Calculated properties

PBEsol on HSE06 geometries gives Mo on the Al site in w-AlN (charge +1, spin 1, about C3v symmetry, nucleus: N with 3 Al at 1.90 to 1.92 Å and 1 Mo at 1.96 Å, 1.96 Å from the atom with the most spin, mean of 3 alike) an a$_{iso}$(¹⁴N) of -1.75 MHz, a dipolar hyperfine coupling T of ¹⁴N (A∥ = A$_{iso}$ + 2T) of 1.32 MHz, an e²Qq/h (¹⁴N) of -0.44 MHz and a N↑ − N↓ in the atom's Voronoi cell of 0.083 electrons.